DFT results

Q: What does HSE06 give for TiNb3C4 in Pmm2?
A: The volume is 11.9 A^3/atom.

Q: What does PBEsol give for orthorhombic AlPd3Ni3Ti5 in Imm2 (pressure: 3 GPa)?
A: The calculated band gap Eg is 0.00 eV.

Task: estimate the PET-OMat-S (machine-learned potential) result for rhombohedral In2Al5As4Bi3 in R3m.
Answer: bulk modulus K 46 GPa

Task: estimate the PBEsol result for tetragonal TaZr4N4 in I4/m (+1% biaxial strain parallel to (001)).
Answer: calculated band gap Eg 0.00 eV

Q: What does HSE06 give for MgLi2PbS4 in I-42m?
A: The volume is 22.6 A^3/atom.

Task: estimate the r2SCAN result for MgBeSnPbAs4 in C2.
Answer: ΔEf -0.25 eV/atom

Q: What does PBEsol give for tetragonal Co2PdGe2 in P4/mbm?
A: The calculated band gap Eg is 0.00 eV.

Task: estimate the r2SCAN+SOC result for Sc2Mg3Ge in Pm.
Answer: electronic density of states near the Fermi level (within about 0.2 eV) 0.825 states/eV per atom